Simulation summary

Within PET-OMAD-S (machine-learned potential), AlBP2 (Cm) is found to have an energy of mixing from BP and AlP in the P63mc structure of 150.7 meV/atom.